LiGdSi2N4 (space group Pc) by r2SCAN+U, at the ground state's structure => Ce(III) 5d level depth below E_C (est.) 0.36 eV
Rb2GdScO4 (space group P2/c) by PBEsol, at the ground state's structure => Ce(III) 5d level depth below E_C (est.) 0.21 eV
Y₂AlSiO₅N (space group C2, #5) by r2SCAN+U, at the ground state's structure => Ce(III) 5d level depth below E_C (est.) 0.17 eV
BaSr2SiO5 (space group I4/mcm) by r2SCAN+U, at the ground state's structure => Ce(III) 5d level depth below E_C (est.) 1.75 eV
Li3GdI6 (space group C2/m) by r2SCAN+U, at the ground state's structure => Ce(III) 5d level depth below E_C (est.) 0.55 eV
Cs2NaGdHF5 (space group Amm2), site: Gd1 by PBEsol, at the ground state's structure => Ce(III) 5d level depth below E_C (est.) 1.48 eV
Y₂Be₂SiO₇ (space group P2₁, #4) by r2SCAN+U, at the ground state's structure => Ce(III) 5d level depth below E_C (est.) 1.17 eV
Li₄CaGd₄Mg₃Si₄O₁₆F₈ (space group P1, #1) by r2SCAN+U, at the ground state's structure => Ce(III) 5d level depth below E_C (est.) 0.69 eV
Cs2KYH4F2 (space group I4/mmm) by r2SCAN+U, at the ground state's structure => Ce(III) 5d level depth below E_C (est.) 0.82 eV
CaMgSiS4 (space group Pnma) by r2SCAN+U, at the ground state's structure => Ce(III) 5d level depth below E_C (est.) 1.19 eV
Ca₂Lu₂Si₂O₉ (space group P2₁/c, #14), site: Lu by PBEsol, at the ground state's structure => Ce(III) 5d level depth below E_C (est.) 0.01 eV
Ca₃Al₂Hf₂SiO₁₂ (space group I4̄2d, #122) by PBEsol, at the ground state's structure => Ce(III) 5d level depth below E_C (est.) 0.80 eV